* vanadium aluminium carbide MAX phase [P63/mmc, no. 194], Se on the C site (Se_{C}), sublattice concentration 1/8: vdW-DF3-opt2 (remark: doubtful: it includes the strain energy of another functional's geometry) ΔE_sub 4.00 eV
* cubic Al (aluminium) [P4132, no. 213], substitutional Ge atom (Ge_{Al}) (site 1 of 2), sublattice concentration 1/40: r2SCAN-L (remark: doubtful: it includes the strain energy of another functional's geometry) ΔE_sub 0.59 eV
* tetragonal BaCu2O2 [I41/amd, no. 141], Co on the Cu site (Co_{Cu}), sublattice concentration 1/12: DFT (PBEsol) (remark: doubtful: it relaxed to a cell whose proportions differ from the given one's by over 8%) ΔE_sub 0.80 eV
* V3Co [Pm-3n], Ge substituting for Co, 1 in 8: SevenNet-0 (machine-learned potential) ΔE_sub -0.10 eV
* cubic PrNi4Cd [F-43m, no. 216], In on the Cd site (In_{Cd}), sublattice concentration 1/4: SevenNet-l3i5 (machine-learned potential) ΔE_sub -0.22 eV
* orthorhombic NbW2Ge2Si4 [Fmm2, no. 42], Hf on the Nb site (Hf_{Nb}), sublattice concentration 1/4: HSE06 hybrid DFT (remark: doubtful) ΔE_sub 0.45 eV
* RbMgBi [P4/nmm], Sb substituting for Bi, 1 in 8: PBEsol+D3 (remark: doubtful: it includes the strain energy of another functional's geometry) ΔE_sub -0.25 eV
* rhombohedral B6C [R-3m, no. 166], Ga on the C site (Ga_{C}), sublattice concentration 1/8: DFT-LDA (remark: doubtful: it includes the strain energy of another functional's geometry) ΔE_sub 0.29 eV
* trigonal Zr6NO [P-31c, no. 163], P on the O site (P_{O}), sublattice concentration 1/4: DFT-LDA (remark: doubtful: it includes the strain energy of another functional's geometry) ΔE_sub 4.21 eV
* monoclinic K2Na2ThO4 [C2/m, no. 12], Ba on the K site (Ba_{K}), sublattice concentration 1/6: SevenNet-l3i5+D3(BJ) (machine-learned potential) ΔE_sub -1.42 eV
* monoclinic Mg2Zn5O7 [C2/m, no. 12], Cd on the Zn site (Cd_{Zn}) (site 1 of 3), sublattice concentration 1/15: r2SCAN meta-GGA ΔE_sub 1.10 eV
* monoclinic Sc3NO3 [P21/m, no. 11], H on the O site (H_{O}) (site 3 of 3), sublattice concentration 1/12: SevenNet-l3i5 (machine-learned potential) ΔE_sub 4.71 eV
* orthorhombic MgPt3O6 [Cmmm, no. 65], Ca on the Mg site (Ca_{Mg}), sublattice concentration 1/6: r2SCAN+SOC (remark: doubtful: it includes the strain energy of another functional's geometry) ΔE_sub -1.05 eV
* monoclinic Ge2Sb2SeTe4 [Cm, no. 8], Pb on the Sb site (Pb_{Sb}) (next to 2 Se and 4 Te), sublattice concentration 1/8: MACE-MPA-0 (machine-learned potential) ΔE_sub -0.60 eV
* orthorhombic Ba2AuIn4Ge3 [C222, no. 21], Sb on the Ge site (Sb_{Ge}) (4-fold site), sublattice concentration 1/9: r2SCAN meta-GGA ΔE_sub -0.17 eV
* tetragonal AgCuZnGeTe4 [I-4, no. 82], Pb on the Ag site (Pb_{Ag}), sublattice concentration 1/4: r2SCAN+SOC (remark: doubtful: it includes the strain energy of another functional's geometry) ΔE_sub 0.95 eV
* Hf6O [R-3], Zr substituting for Hf, 1 in 24: DFT (PBEsol) ΔE_sub -0.01 eV
* monoclinic In2Ga3Al3P8 [Pm, no. 6], Si on the Al site (Si_{Al}) (site 2 of 3), sublattice concentration 1/6: r2SCAN+rVV10 ΔE_sub 2.08 eV
* Mn5Si3-type Zr5Si3, In on the Si site (In_{Si}), sublattice concentration 1/12: HSE06 hybrid DFT ΔE_sub 1.84 eV
* trigonal Hf3Co2Cu3 [P31m, no. 157], Rh on the Co site (Rh_{Co}), sublattice concentration 1/6: SevenNet-0 (machine-learned potential) ΔE_sub -0.70 eV
* WVS2Te2 [P-6m2], Sb substituting for V, 1 in 4: PET-OMat-S (machine-learned potential) (remark: doubtful: it includes the strain energy of another functional's geometry) ΔE_sub 3.17 eV
* rhombohedral La4Ti3O12 [R-3, no. 148], Hf on the Ti site (Hf_{Ti}) (site 2 of 2), sublattice concentration 1/6: DFT (PBEsol) ΔE_sub -0.45 eV
* Co4B6O13 [I-43m], Cu substituting for Co, 1 in 8: r2SCAN meta-GGA (remark: not the ground state) ΔE_sub 1.34 eV
* HfGeS [P4/nmm], Al substituting for Ge, 1 in 8: DFT (PBEsol) ΔE_sub 0.02 eV